Computed values

Crystal & Symmetry & Case & expt. & Functional & Remark & Result \\
\hline
cubic Mg2Si & - & - & band gap 0.77 eV (cubic) & DFT-LDA & - & theoretical VBM–CBM gap 0.15 eV \\
NiAs-type TiSe (11-20) surface & - & 8.4 Å thick layer & - & HSE06 hybrid DFT & - & work function 3.68 eV \\
TiPd12Sn3 & P4/mmm & - & - & SOGGA & - & mean density of states in a window of roughly ±0.4 eV centred on EF 0.350 states/eV per atom \\
Ni2 Pd1 Pt1 & R-3m, No. 166 & - & - & N12 & - & mean density of states in a window of roughly ±0.4 eV centred on EF 1.555 states/eV per atom; spin polarization near the Fermi level -39.68 %; largest on-site spin moment 0.647 Bohr magnetons \\
C1 N5 Nb1 Zr5 & P4/mmm, No. 123 & point defect Vac(Zr)^0 (next to 1 C and 5 N), 48 atoms per supercell & - & r2SCAN+D3(BJ) & - & mean density of states in a window of roughly ±0.4 eV centred on EF 0.272 states/eV per atom \\
Br1 Cr1 Se1 & - & nanosheet & - & HSE06 hybrid DFT & - & a 3.616 Å; lattice parameter b 5.036 Å; geometric thickness (center to center of the outermost atoms) 5.680 Å \\
Cr1 Ni3 Pt1 (100) surface & C2/m, No. 12 & 6.3 Å thick layer & - & MACE-MPA-0 (machine-learned potential) & - & surface energy γ 2.40 J m⁻² \\
Cu2 Sc2 Sn1 (101) surface & P4/mbm, No. 127 & 6.2 Å thick layer & - & HSE06 hybrid DFT & doubtful: it includes the strain energy of another functional's geometry & surface energy γ 1.43 J m⁻² \\